DFT results

Formula	Functional	Remark	Rate constant k_hop(25 °C) per path, easiest direction [s⁻¹]	Rate constant k_hop(100 °C) per path, easiest direction [s⁻¹]	Rate constant k_hop(250 °C) per path, easiest direction [s⁻¹]	Rate constant k_hop(400 °C) per path, easiest direction [s⁻¹]
isolated Mo adatom on Cu(100) whose top layer contains Al at a fraction of 1/4	transition-state theory on RPBE with r2SCAN+rVV10's prefactor	not checked against measurements; the added element's arrangement is assumed	24000	1e+06	7.1e+07	7.5e+08
a single Mo adatom on Ru(0001) with Ti in a quarter of its top layer	transition-state theory on r2SCAN+rVV10	not checked against measurements; the added element's arrangement is assumed	3e-15	8.4e-10	0.0014	3.8
a single Pt adatom on Mo(110)	transition-state theory on RPBE with r2SCAN+rVV10's prefactor	the same calculation in r2SCAN+rVV10 missed its lab check on barriers	3500	180000	1.5e+07	1.8e+08
a single Ru adatom on Ta(110) with Ga in a quarter of its top layer	transition-state theory on r2SCAN+rVV10	not checked against measurements; the added element's arrangement is assumed	2e-09	3.7e-05	2.8	1400
isolated Cu adatom on W(100)	transition-state theory on r2SCAN+rVV10	this method missed its lab check on barriers; the slab's magnetism may be an artefact	0.51	190	170000	7.3e+06
a single Mo adatom on two layers of pseudomorphic Cu on Ir(111)	transition-state theory on r2SCAN+rVV10	not checked against measurements; the adatom is metastable, as it's lower once it enters or rearranges the surface; functionals disagree on its spin; the added element's arrangement is assumed; only a scale, as the barrier is under 3 kT	6.4e+11	9.1e+11	1.4e+12	1.7e+12
isolated Cu adatom on Co(0001) whose top layer contains Mg at a fraction of 1/4	transition-state theory on r2SCAN+rVV10 with RPBE's prefactor	not checked against measurements; the added element's arrangement is assumed	43	6400	1.9e+06	4.6e+07
single Ru adatom on Ag(1 ML, pseudomorphic)/Pt(111)	transition-state theory on r2SCAN+rVV10 with PBEsol's prefactor	not checked against measurements; the slab's magnetism may be an artefact; the added element's arrangement is assumed; only a scale, as the barrier is under 3 kT	2.5e+11	3.8e+11	6e+11	7.7e+11